Task: estimate the HSEsol result for intermetallic Sc$_{3}$Ni$_{2}$Hg (space group P4/mmm).
Answer: bulk modulus 108 GPa

Q: What does GAM give for cubic CaSiO3 perovskite (space group Pm-3m)?
A: The bulk modulus is 208 GPa.
Experiment gives it a bulk modulus of 246 GPa (perovskite, third-order Birch-Murnaghan fit, X-ray diffraction compression).

Task: estimate the DFT-HSE06 result for the beryllium lead nitride BePbN$_{2}$ (space group I$\bar{4}$2d).
Answer: bulk modulus 152 GPa

Task: estimate the PET-OMAD-S (machine-learned potential) result for Ag2InSeS2 (space group Cc).
Answer: bulk modulus 60 GPa

Q: What does DFT-PBEsol give for intermetallic Ta$_{2}$AuAl (space group I4/mmm)?
A: The bulk modulus is 194 GPa.

Task: estimate the PET-OMat-S (machine-learned potential) result for the nickel gallium sulfide Ni$_{2}$GaS$_{3}$ (space group Cm) (Cm-type ordering).
Answer: bulk modulus 82 GPa

Task: estimate the DFT (LDA) result for the uranium arsenide UAs (space group Fm$\bar{3}$m).
Answer: bulk modulus 109 GPa
In the lab, it shows a bulk modulus of 100.7 GPa (6-coordinated).

Task: estimate the SevenNet-0 (machine-learned potential) result for the hafnium nickel antimonide Hf$_{4}$NiSb (space group P4/mcc).
Answer: bulk modulus 129 GPa

Q: What does MACE-MPA-0 (machine-learned potential) give for the magnesium tin zinc oxide MgSnZn$_{2}$O$_{4}$ (space group P2/m)?
A: The bulk modulus is 101 GPa.

Task: estimate the PET-MAD-S 1.6 (machine-learned potential) result for intermetallic HfIr$_{6}$Sn (space group Amm2).
Answer: bulk modulus 255 GPa

Task: estimate the DFT-r2SCAN result for Ba2IrZnS6 (space group Fm-3m).
Answer: bulk modulus 72 GPa

Q: What does PET-MAD-S 1.6 (machine-learned potential) give for Mo$_{2}$WGe$_{2}$Si$_{4}$ (space group C2/m)?
A: The bulk modulus is 186 GPa.

Q: What does HSEsol give for intermetallic VFeGa (space group I4mm)?
A: The bulk modulus is 224 GPa.

Task: estimate the PET-OMat-S (machine-learned potential) result for the titanium chromium nitride Ti$_{2}$Cr$_{2}$N$_{3}$ (space group I4/mmm).
Answer: bulk modulus 149 GPa

Q: What does DFT (LDA) give for Ba4Fe (space group Pm-3m) (remark: doubtful)?
A: The bulk modulus is 19 GPa.

Q: What does PET-OMat-S (machine-learned potential) give for the gadolinium rhodium phosphide GdRhP (space group I4$_{1}$md)?
A: The bulk modulus is 119 GPa.

Task: estimate the DFT-r2SCAN result for Ta3CoAu2Zn6 (space group Cmmm) (remark: not the ground state).
Answer: bulk modulus 153 GPa

Task: estimate the PET-OMAD-S (machine-learned potential) result for Ga$_{4}$In$_{3}$BAs$_{8}$ (space group P3m1).
Answer: bulk modulus 62 GPa

Task: estimate the DFT-HSE06 result for Ru3Mo4 (space group I4/mmm) (remark: doubtful: the cell is unstable against strain in DFT).
Answer: bulk modulus 280 GPa

Q: What does rVV10 give for the yttrium selenide Y$_{3}$Se$_{4}$ (space group R$\bar{3}$m)?
A: The bulk modulus is 39 GPa.

Q: What does MACE-MPA-0 (machine-learned potential) give for the silver lead selenide Ag$_{2}$PbSe$_{3}$ (space group Cmc2$_{1}$)?
A: The bulk modulus is 42 GPa.

Q: What does PET-MAD-S 1.6 (machine-learned potential) give for the barium strontium lead sulfide BaSrPb$_{2}$S$_{4}$ (space group P2/m)?
A: The bulk modulus is 50 GPa.

Task: estimate the MACE-MPA-0 (machine-learned potential) result for intermetallic MnCo$_{2}$Al$_{3}$ (space group P4/mmm).
Answer: bulk modulus 142 GPa

Task: estimate the DFT-PBEsol result for the ruthenium palladium platinum silicide RuPd$_{4}$PtSi$_{3}$ (space group Amm2).
Answer: bulk modulus 205 GPa

Task: estimate the PET-OMat-S (machine-learned potential) result for Hg$_{2}$STe (space group Pmc2$_{1}$).
Answer: bulk modulus 41 GPa

Q: What does DFT-PBEsol give for intermetallic Cr$_{5}$Ru$_{3}$ (space group Cmmm) (in the unit cell of Cr$_{5}$Fe$_{3}$)?
A: The bulk modulus is 465 GPa.

Task: estimate the DFT-r2SCAN result for intermetallic UCoGa (space group P$\bar{6}$2m) (remark: doubtful).
Answer: bulk modulus 123 GPa

Q: What does DFT-r2SCAN give for the magnesium aluminum selenide Mg$_{3}$Al$_{2}$Se$_{6}$ (space group R3)?
A: The bulk modulus is 37 GPa.

Q: What does DFT-r2SCAN give for intermetallic Ta$_{2}$Re$_{4}$W (space group C2/m)?
A: The bulk modulus is 320 GPa.

Q: What does MACE-MPA-0 (machine-learned potential) give for Al$_{2}$Cu$_{2}$PtCoZr$_{2}$ (space group P$\bar{4}$m2) (remark: doubtful: the cell is unstable against strain in DFT)?
A: The bulk modulus is 154 GPa.

Task: estimate the DFT-r2SCAN result for intermetallic Mg$_{4}$Pd$_{3}$Cu (space group R$\bar{3}$m).
Answer: bulk modulus 96 GPa

Task: estimate the MACE-MPA-0 (machine-learned potential) result for GdLaGeN$_{2}$O$_{2}$ (space group P3m1).
Answer: bulk modulus 108 GPa